{"compound": "α-cristobalite SiO2(101) slab bearing 4.9 single silanols (≡Si-OH) per square nanometer of surface", "system": "band of the bend of CH bonded to two C and Hf (mixed with the rock of CH3 bonded to N; the 2nd highest in wavenumber of 5 such; 2 modes per cell) at the reacting site before the step O-Hf(C5H5)(NMe2)2* → O-HfH(C5H5)(NMe2)* + MeN=CH2 (earlier: HfCp(NMe2)3 binds at O-H and loses NMe2 as HNMe2), 1.6 nm² cell", "method": "rev-vdW-DF2", "remark": "not checked against measurements", "IR intensity per cell with the field normal to the surface [km/mol]": 0.8}
{"compound": "rutile TiO2 with 5 Ti replaced by Hf in a supercell of 8 formula units", "system": "one quasi-random cell, stress-free, space group Imm2, the ideal rutile cell's axes a ≤ b", "method": "DFT-LDA", "remark": "not checked against measurements; undoped rutile TiO2 comes out much too soft; includes local shifts around the defects", "mean polar off-centring of titanium along the a axis [Å]": 0.091, "mean Ti polar displacement along the b axis [Å]": 0.091, "mean Ti polar displacement along the c axis [Å]": 0.000}
{"compound": "MoO2Cl2* + SiCl3* → MoO2Cl* + SiCl4* on tetragonal MoSi2(112) (Si termination)", "method": "harmonic transition-state theory on r²SCAN+rVV10//rev-vdW-DF2", "remark": "the same calculation in rev-vdW-DF2 missed its lab check on barriers; the surface itself rearranges; further bonds break past the saddle", "log10 of the reverse rate coefficient in s⁻¹ per surface site at 300 °C, for unit coverages of the reacting species": 0.7}
{"compound": "gas-phase electron-impact dissociative ionization e + Fe(CO)5 → Fe(CO)4⁺ + CO + 2e", "method": "B2GP-PLYP-D3(BJ)//ωB97X-D3(BJ)", "remark": "this method's mean absolute error is over its lab check's limit; the double hybrid and the other functionals disagree; a ground state's spin is unsure", "thermochemical threshold at 0 K [eV]": 10.93}
{"compound": "a-In–Ga–Zn–O with cation ratio In:Ga:Zn = 5:1:3", "system": "H atom (of a hydroxyl; nearest O at 1.006 and 1.66 Å; its O has Zn at 2.04 Å (which has 4 O), In at 2.17 Å (5 O), In at 2.25 Å (6 O)) at interstitial H (charge -1; as a hydroxyl; nearest metals Zn at 2.7 Å, In at 2.8 Å, In at 2.8 Å, In at 2.8 Å and Zn at 2.9 Å)", "method": "DFT (r2SCAN)", "remark": "such values missed their lab check, which had only other elements; a learned potential made the glass; it may ionize in a larger cell; metals trap two of the electrons, and in HSE06 such forms are almost never as stable as charge +1; includes a lasting rearrangement of the glass", "²H quadrupolar coupling constant (C_Q) [MHz]": 0.180, "quadrupole asymmetry parameter η": 0.03}
{"compound": "free-standing (100) film of 6 cation layers cut from body-centred tetragonal (P42/mnm) GaN", "system": "indexed on a 5.5 × 5.5 × 3.2 Å cell, 2×1 cell, with 2 HF taken up on each face per 35 Å² cell", "method": "r²SCAN+rVV10", "remark": "the same calculation in HSE06 missed its lab check; sensitive to the arrangement of H; the k-mesh can miss a band edge", "IP (bulk VBM, average of both sides) [eV]": 8.09}
{"compound": "the reaction cyclo[CCCHCHCH]* → CHCHCHCC* on Ni/Si-terminated NiSi(111) precovered with 13.0 Si per nm²", "system": "1.16 nm² cell", "method": "RPBE//rev-vdW-DF2", "remark": "the surface itself rearranges", "activation barrier relative to the adsorbed reactant [eV]": 2.21, "reverse activation barrier from the adsorbed product [eV]": 1.03, "coverage-induced shift of the transition-state energy from its clean-surface value, both relative to the gas phase [eV]": 0.18}
{"compound": "a-In–Ga–Zn–O with cation ratio In:Ga:Zn = 1:3:6", "system": "O atom (neighbours Zn at 1.88 Å (which has 5 O), Ga at 1.89 Å (4 O), Zn at 1.92 Å (4 O); 2.42 Å from the defect) at interstitial H (charge -1; as H on metal; nearest metals Ga at 1.6 Å, Zn at 1.9 Å, Ga at 2.5 Å, Zn at 3.2 Å and Zn at 3.5 Å)", "method": "DFT (r2SCAN)", "remark": "such values missed their lab check; a learned potential made the glass; usually not the lowest form at this charge", "¹⁷O quadrupole coupling C_Q (eQV_zz/h) [MHz]": 3.63, "quadrupole asymmetry parameter η": 0.07}
{"compound": "gaseous ZrOI", "system": "name: iodooxozirconium", "method": "binary-encounter-Bethe (BEB) theory on Hartree-Fock orbitals with an ωB97M-V threshold", "remark": "not checked against measurements; Hartree-Fock's electronic state may differ from DFT's", "total electron-impact ionization cross section Q_ion(50 eV) [Å²]": 11.6, "total electron-impact ionization cross section Q_ion(70 eV) [Å²]": 11.7, "total electron-impact ionization cross section Q_ion(100 eV) [Å²]": 11.0, "total electron-impact ionization cross section Q_ion(200 eV) [Å²]": 8.36, "total electron-impact ionization cross section Q_ion(500 eV) [Å²]": 4.79, "total electron-impact ionization cross section Q_ion(1000 eV) [Å²]": 2.88}
{"compound": "a-Si3N4 with 4.3 NH2/nm² and 4.3 NH/nm²", "system": "reaction C6H4N3* + H2O → benzotriazole + OH* at a full inhibitor layer of benzotriazole (bound by benzotriazole + NH2* → C6H4N3* + NH3; 3.4 per nm²), 1.16 nm² cell", "method": "HSE06-D3(BJ)//r²SCAN+rVV10", "remark": "r2SCAN+rVV10 missed its lab check on layers' densities and losses; its edge-sharing tetrahedra may be unusually reactive; one patch of a glass that a learned potential made; the saddle covers only part of the step; the slab has a lower form; the top comes before the co-reactant splits", "activation energy Ea referenced to the adsorbed state [eV]": 1.82, "transition-state energy relative to the separated reactants [eV]": 1.26}
{"compound": "gaseous AlHCl2", "system": "name: dichlorohydridoaluminium", "method": "r²SCAN-D4//ωB97X-D3(BJ)", "remark": "this method's mean absolute error is over its lab check's limit", "vertical ionization energy [eV]": 11.26}
{"compound": "MgCl2(10-14)", "system": "ligand transfer Cl* + Hhfac → hfac* + HCl, which hands hfac to a top Mg atom (originally bonded to 5 Cl), 1.56 nm² cell", "method": "rev-vdW-DF2//r²SCAN+rVV10", "remark": "not checked against measurements", "adsorption energy before reaction (negative if bound) [eV]": -0.68, "ΔEr from isolated reactants to desorbed products [eV]": 0.08, "reaction energy to the adsorbed products, referenced to the separated reactants, excluding desorption [eV]": -0.10, "energy to desorb the gaseous product [eV]": 0.18}
{"compound": "reaction of RhF6 with N2H4 to form Rh(NH2NH)F5 and HF in the gas phase", "method": "transition-state theory with Eckart tunneling on r²SCAN-D4//ωB97X-D3(BJ)", "remark": "the same calculation in ωB97M-V missed its lab check on rates; in ωB97M-V at 300 °C it's limited by collisions, so only an upper bound; overstated, as the saddle lies below the reactants", "log10 of the high-pressure-limit rate constant (cm³ molecule⁻¹ s⁻¹) at 100 °C": -9.4, "log10 of the high-pressure-limit rate constant (cm³ molecule⁻¹ s⁻¹) at 200 °C": -9.3, "log10 of the high-pressure-limit rate constant (cm³ molecule⁻¹ s⁻¹) at 300 °C": -9.3, "log10 of the high-pressure-limit rate constant (cm³ molecule⁻¹ s⁻¹) at 400 °C": -9.3}
{"compound": "InGaZnO4 (amorphous, low density, 5.24 g/cm³)", "system": "O atom (bonded to 1 In and 2 Ga at 1.87 to 2.20 Å), defect-free, quenched sample 8", "method": "LAK on r²SCAN geometries", "remark": "such values missed their lab check; a learned potential made the glass", "¹⁷O quadrupole coupling C_Q (eQV_zz/h) [MHz]": 5.95}
{"compound": "YAG (Al5O12Y3)", "system": "Sn-on-Y substitution", "method": "r²SCAN with HSE06 band edges", "remark": "such peaks were too low in GaN; this method missed its lab check on levels", "vertical emission energy for radiative hole capture by the -1 state [eV]": 2.79}
{"compound": "baddeleyite-type HfO2", "system": "Fe-on-Hf substitution, net spin 5 μB at charge +1 and 4 μB at charge 0", "method": "HISS", "remark": "the spin is unsure; this method missed its lab check", "(+1/0) thermodynamic transition level above the valence band edge [eV]": 1.21, "(+1/0) thermodynamic transition level below the conduction band edge [eV]": 5.37}